Relaxed structures from a DFT study of the aqueous oxidation of the Si-Ge bond of Si(GeH3)3-GeH3 (a cluster model of SiGe) by H2O2 with F⁻; 3 further explicit waters, its parts already together, multistep oxidation

They can include metastable forms and fragments. Learned potentials proposed many of the starting structures.

The reactants' complex (1 F, 4 Ge, 20 H, 5 O and 1 Si atoms, charge -1, singlet), relaxed in B3LYP-D4 in a continuum of water:
31
pbc="F F F"
Ge -0.525 -2.108 -1.767
Si -1.097 0.204 -1.562
Ge 0.859 1.481 -1.053
Ge -1.959 0.961 -3.66
Ge -2.816 0.454 0.083
O -0.159 1.717 2.446
O -0.672 0.827 3.461
F 2.493 -1.244 2.263
O 3.096 -1.858 -0.198
O -0.053 -1.542 2.397
O 2.459 1.26 2.828
H -0.16 -2.719 -0.398
H -1.711 -2.913 -2.343
H 0.683 -2.297 -2.71
H 1.705 1.649 -2.336
H 1.737 0.788 0.003
H 0.489 2.888 -0.54
H -3.216 0.157 -4.059
H -2.35 2.453 -3.594
H -0.909 0.794 -4.78
H -2.56 -0.423 1.323
H -2.942 1.923 0.537
H -4.172 0.027 -0.524
H 0.831 1.628 2.563
H -0.518 -0.076 3.055
H 2.504 -1.317 -0.741
H 2.866 -1.611 0.739
H -0.375 -1.644 1.488
H 0.944 -1.465 2.319
H 3.001 1.72 2.17
H 2.524 0.286 2.589

The products' complex (1 F, 4 Ge, 20 H, 5 O and 1 Si atoms, charge -1, singlet), relaxed in B3LYP-D4 in a continuum of water:
31
pbc="F F F"
Ge 1.203 -2.039 -0.853
Si 1.753 -0.222 0.605
Ge 3.817 0.773 -0.102
Ge 1.992 -1.048 2.844
Ge 0.408 2.586 1.268
O -2.555 -2.657 -2.345
O 0.512 0.896 0.546
F -3.08 -0.297 -1.346
O -2.019 -0.391 1.087
O -0.885 1.07 -1.967
O -5.195 1.228 -1.413
H 1.067 -1.581 -2.32
H -0.115 -2.724 -0.434
H 2.33 -3.091 -0.779
H 3.697 1.372 -1.52
H 4.932 -0.295 -0.123
H 4.258 1.902 0.855
H 2.478 0.052 3.813
H 0.648 -1.589 3.378
H 3.021 -2.198 2.879
H 1.347 3.46 0.426
H 0.867 2.455 2.726
H -1.07 2.95 1.116
H -1.71 -2.901 -1.938
H -0.372 1.014 -1.138
H -2.447 -0.372 0.197
H -1.161 0.052 0.943
H -4.38 0.658 -1.388
H -1.715 0.57 -1.767
H -2.759 -1.761 -1.966
H -4.869 2.13 -1.285

An intermediate (1 F, 4 Ge, 20 H, 5 O and 1 Si atoms, charge -1, singlet), relaxed in B3LYP-D4 in a continuum of water:
31
pbc="F F F"
Ge 2.276 -1.188 -1.178
Si 0.891 -0.554 0.676
Ge -0.429 -2.206 1.804
Ge 0.815 1.716 1.469
Ge 2.847 -1.034 2.282
O -0.55 -0.037 -0.491
O -0.998 -1.139 -1.34
F -4.13 1.217 -1.561
O -2.826 0.853 0.425
O -2.095 0.434 -3.307
O 0.005 1.97 -2.284
H 3.701 -0.601 -1.011
H 2.46 -2.725 -1.24
H 1.773 -0.739 -2.572
H -0.571 -1.832 3.301
H 0.265 -3.591 1.777
H -1.865 -2.412 1.262
H -0.348 2.603 0.954
H 0.729 1.718 3.014
H 2.129 2.448 1.105
H 3.574 -2.405 2.059
H 4.04 -0.019 2.225
H 2.523 -1.078 3.815
H -0.254 2.808 -1.872
H -1.393 -0.644 -2.106
H -2.644 1.688 0.884
H -1.922 0.515 0.122
H -1.418 1.125 -3.128
H -2.883 0.737 -2.812
H -3.58 1.082 -0.697
H -0.12 1.293 -1.574
